crystal	system	theory	remark	initial-state O 1s binding-energy shift (relative to its element's mean in the defect-free film) [eV]	initial-state O 1s binding-energy shift (relative to the same atom without the defect) [eV]
amorphous InGaZnO4 with a low mass density of 5.53 g cm⁻³	O atom (bonded to 3 In and 1 Zn; 2.84 Å from the defect) at interstitial H (charge -1; as H on metal; nearest metals Zn at 1.7 Å, In at 1.9 Å, Zn at 2.9 Å, In at 2.9 Å and In at 3.4 Å)	r²SCAN	not checked against measurements; a learned potential made the glass; usually not the lowest form at this charge; without the cell's charged background, about 0.2 eV higher per unit of positive charge; with the core hole its sign may differ	0.13	-0.12